| Crystal | Symmetry | Case | Functional | Remark | Result |
|---|---|---|---|---|---|
| NbTe2Br2 | P-1 | - | SevenNet-l3i5+D3(BJ) (machine-learned potential) | doubtful: it relaxed to a cell whose proportions differ from the given one's by over 8% | atomic volume 27.8 Å³/atom |
| BaCuAgVS4 | C2 | - | DFT-PBEsol | - | N(E) within ~0.4 eV of E_F 0.336 states/eV per atom; spin polarisation near the Fermi level 87.20 %; frequency of the highest optical mode at Γ in the computed cell 418.2 cm⁻¹; largest local magnetic moment (spin contribution) 0.909 Bohr magnetons |
| Ga7P3As2Sb2 | R3m | - | PET-OMat-S (machine-learned potential) | - | single-crystal elastic constant C44 32.19 GPa; isotropic Poisson ratio (VRH) 0.244; Vickers hardness predicted by an empirical model 5.415 GPa; longitudinal sound speed in the polycrystalline material 4.708 km s⁻¹; v_t (polycrystal) 2.739 km s⁻¹; Debye temperature from elastic wave velocities 312.9 K |
| RbScGeBr3Cl3 | P1 | - | DFT (LDA) | doubtful: it relaxed to a cell whose proportions differ from the given one's by over 8% | electron effective mass m* 5.85 m₀ |
| AlB2-type HfB2 | P6/mmm | +1% uniaxial strain along [1-100] | PET-OMAD-S (machine-learned potential) | without LO-TO splitting | ω_max(Γ) 759 cm⁻¹ |
| FeN4 | P-1 | biaxially strained by -2% in the (001) plane | PET-OMat-S (machine-learned potential) | - | atomic volume 7.2 Å³/atom |
| RuMo2Al | Ama2 | - | PET-MAD-S 1.6 (machine-learned potential) | - | arithmetic mean of the Voigt and Reuss shear moduli 96.83 GPa; Young's modulus E in the Hill approximation 250.7 GPa; isotropic Poisson ratio (VRH) 0.295; longitudinal sound speed in the polycrystalline material 6.100 km s⁻¹; v_t (polycrystal) 3.292 km s⁻¹; Debye temperature from elastic wave velocities 444.9 K |
| Ta5Pd2 | I4/mmm | biaxially strained by +1.6% in the (001) plane | DFT-PBEsol | without LO-TO splitting | ω_max(Γ) 186 cm⁻¹ |